First-principles data

Sr2HfZrO6 in P4/mcc, No. 124 / r2SCAN+rVV10 (remark: doubtful: it includes the strain energy of another functional's geometry) / E − E(I4/m ordering): 0.268 meV per atom
Sr2TiSnO6 in P4/mcc, No. 124 / LDA (remark: doubtful: it includes the strain energy of another functional's geometry) / E − E(I4/m ordering): 8.350 meV per atom
Sr2ZrTiO6 in P4/mcc / PBE+U (remark: doubtful: it includes the strain energy of another functional's geometry) / E − E(I4/m ordering): 11.15 meV per atom
Sr2HfSnO6 in P4/mcc, No. 124 / r²SCAN / E − E(I4/m ordering): 4.940 meV per atom